formula & symmetry & method & density [g/cm³] & states at Fermi level [per eV per atom] \\
\hline
IrTeBr & Pmmn & r²SCAN+D4 & 8.63 & 0.051 \\